Calculated properties

We ran r2SCAN molecular dynamics on the recoil ejection of O from the surface of bare bixbyite Y2O3(111) (1.94 nm² cell at 0 K, topmost O with 3 O-Y bonds to the surface, kick at 25° from the outward normal and a random open azimuth) (remark: not checked against measurements; a weaker kick sends it skimming sideways, and might free it in the end; from the kinematics of one elastic head-on hit from behind, so not a sputtering threshold) and found that its minimum He ion energy to give the threshold recoil is 19.0 eV, its minimum Ne ion energy to give the threshold recoil is 12.4 eV, its minimum Ar ion energy to give the threshold recoil is 14.9 eV, its minimum Kr ion energy to give the threshold recoil is 22.6 eV, its minimum Xe ion energy to give the threshold recoil is 31.5 eV and its minimum electron energy to give the threshold recoil is 82.3 keV.
When the recoil ejection of F from the surface of clean Mo(100) surface after addition of 10.1 F/nm² (F knocked outward at 0° to the surface normal, no atom higher, 2 F-Mo bonds to the substrate, 0.79 nm² supercell at 0 K) is calculated with r2SCAN molecular dynamics (remark: this method missed its lab check on differences between elements' cohesive energies; the fragment may still share charge with the slab where its flight was stopped; from the kinematics of one elastic head-on hit from behind, so not a sputtering threshold), the minimum He ion energy to give the threshold recoil is 9.91 eV, the minimum Ne ion energy to give the threshold recoil is 5.70 eV, the minimum Ar ion energy to give the threshold recoil is 6.52 eV, the minimum Kr ion energy to give the threshold recoil is 9.46 eV, the minimum Xe ion energy to give the threshold recoil is 12.9 eV and the minimum electron energy to give the threshold recoil is 47.2 keV.
When the recoil ejection of Ir from the surface of bare Ir(111) (kick 25° from the outward normal at a random open azimuth to the Ir atom, which has 9 Ir-Ir bonds to the surface and is outermost, 0.76 nm² cell at 0 K) is calculated with r2SCAN molecular dynamics (remark: this method missed its lab check on differences between elements' cohesive energies; from the kinematics of one elastic head-on hit from behind, so not a sputtering threshold), the minimum He ion energy to give the threshold recoil is 149 eV, the minimum Ne ion energy to give the threshold recoil is 34.7 eV, the minimum Ar ion energy to give the threshold recoil is 20.9 eV, the minimum Kr ion energy to give the threshold recoil is 14.1 eV, the minimum Xe ion energy to give the threshold recoil is 12.4 eV and the minimum electron energy to give the threshold recoil is 642 keV.
We ran r2SCAN molecular dynamics on the recoil ejection of F from the surface of reconstructed amorphous InGaZnO4 with OH, plus 5.2 HF per nm² (F coordinated to 1 Zn of the surface, topmost atom 0.69 Å higher, F kicked straight out along the normal, lateral cell area 1.16 nm², 0 K) (remark: not checked against measurements; the fragment may still share charge with the slab where its flight was stopped; a learned potential made the glass; from the kinematics of one elastic head-on hit from behind, so not a sputtering threshold) and found that its minimum He ion energy to give the threshold recoil is 10.9 eV, its minimum Ne ion energy to give the threshold recoil is 6.26 eV, its minimum Ar ion energy to give the threshold recoil is 7.16 eV, its minimum Kr ion energy to give the threshold recoil is 10.4 eV, its minimum Xe ion energy to give the threshold recoil is 14.2 eV and its minimum electron energy to give the threshold recoil is 51.5 keV.
When the recoil ejection of Cu from the surface of initially bare Cu(111), then modified (added F: 9.1 per nm²) (kick along the outward normal to the Cu atom, which has 9 Cu-Cu and 2 Cu-F bonds to the surface and lies 1.33 Å below the highest atom, 0.66 nm² cell at 0 K) is calculated with r2SCAN molecular dynamics (remark: this method missed its lab check on differences between elements' cohesive energies; may be off, as the trajectory didn't conserve energy well; it probably has to squeeze past another atom; from the kinematics of one elastic head-on hit from behind, so not a sputtering threshold), the minimum He ion energy to give the threshold recoil is 26.1 eV, the minimum Ne ion energy to give the threshold recoil is 7.96 eV, the minimum Ar ion energy to give the threshold recoil is 6.14 eV, the minimum Kr ion energy to give the threshold recoil is 5.94 eV, the minimum Xe ion energy to give the threshold recoil is 6.63 eV and the minimum electron energy to give the threshold recoil is 147 keV.
When the recoil ejection of W from the surface of bare WC(0001), ending in W (kick along the outward normal to the W atom, which has 3 W-C bonds to the surface and is outermost, 0.88 nm² cell at 0 K) is calculated with r2SCAN molecular dynamics (remark: not checked against measurements; the free atom's calculated spin isn't the real one's; from the kinematics of one elastic head-on hit from behind, so not a sputtering threshold), the minimum He ion energy to give the threshold recoil is 154 eV, the minimum Ne ion energy to give the threshold recoil is 36.1 eV, the minimum Ar ion energy to give the threshold recoil is 21.9 eV, the minimum Kr ion energy to give the threshold recoil is 15.0 eV, the minimum Xe ion energy to give the threshold recoil is 13.2 eV and the minimum electron energy to give the threshold recoil is 656 keV.
When the recoil ejection of F from the surface of α-cristobalite SiO2(101) with 4.9 nm⁻² of single (non-geminal) silanols and 4.9 nm⁻² of added HF (kick along the outward normal to the F atom, which has no covalent bonds to the surface and lies 1.97 Å below the highest atom, 1.63 nm² cell at 0 K) is calculated with r2SCAN molecular dynamics (remark: not checked against measurements; it's an ion on the surface but leaves neutral, so this includes moving an electron; may be off, as the trajectory didn't conserve energy well; it passes close to another atom; from the kinematics of one elastic head-on hit from behind, so not a sputtering threshold), the minimum He ion energy to give the threshold recoil is 6.11 eV, the minimum Ne ion energy to give the threshold recoil is 3.52 eV, the minimum Ar ion energy to give the threshold recoil is 4.02 eV, the minimum Kr ion energy to give the threshold recoil is 5.83 eV, the minimum Xe ion energy to give the threshold recoil is 7.96 eV and the minimum electron energy to give the threshold recoil is 29.6 keV.
When the recoil ejection of Cl from the surface of initially bare cubic TaN(100), then modified (N replaced by 3 Cl: 1.3 per nm²) (outermost Cl coordinated to 1 Ta of the surface, kicked straight out along the normal, lateral cell area 0.77 nm², 0 K) is calculated with r2SCAN molecular dynamics (remark: not checked against measurements; the fragment may still share charge with the slab where its flight was stopped; r2SCAN probably overstates the slab's magnetism; from the kinematics of one elastic head-on hit from behind, so not a sputtering threshold), the minimum He ion energy to give the threshold recoil is 12.4 eV, the minimum Ne ion energy to give the threshold recoil is 4.88 eV, the minimum Ar ion energy to give the threshold recoil is 4.53 eV, the minimum Kr ion energy to give the threshold recoil is 5.40 eV, the minimum Xe ion energy to give the threshold recoil is 6.74 eV and the minimum electron energy to give the threshold recoil is 68.3 keV.
When the recoil ejection of Ru from the surface of initially bare Ru(0001), then modified (added O: 1.3 per nm²) (kick along the outward normal to the Ru atom, which has 9 Ru-Ru and 1 Ru-O bonds to the surface and lies 1.09 Å below the highest atom, 0.76 nm² cell at 0 K) is calculated with r2SCAN molecular dynamics (remark: this method missed its lab check on differences between elements' cohesive energies; it probably has to squeeze past another atom; from the kinematics of one elastic head-on hit from behind, so not a sputtering threshold), the minimum He ion energy to give the threshold recoil is 61.5 eV, the minimum Ne ion energy to give the threshold recoil is 16.2 eV, the minimum Ar ion energy to give the threshold recoil is 11.1 eV, the minimum Kr ion energy to give the threshold recoil is 9.09 eV, the minimum Xe ion energy to give the threshold recoil is 9.16 eV and the minimum electron energy to give the threshold recoil is 317 keV.
We ran r2SCAN molecular dynamics on the recoil ejection of O from the surface of initially bare Al(111), then modified (added O: 4.8 per nm²) (kick along the outward normal to the O atom, which has 3 O-Al bonds to the surface and lies 0.01 Å below the highest atom, 0.83 nm² cell at 0 K) (remark: this method missed its lab check on differences between elements' cohesive energies; from the kinematics of one elastic head-on hit from behind, so not a sputtering threshold) and found that its minimum He ion energy to give the threshold recoil is 15.0 eV, its minimum Ne ion energy to give the threshold recoil is 9.72 eV, its minimum Ar ion energy to give the threshold recoil is 11.7 eV, its minimum Kr ion energy to give the threshold recoil is 17.8 eV, its minimum Xe ion energy to give the threshold recoil is 24.8 eV and its minimum electron energy to give the threshold recoil is 65.7 keV.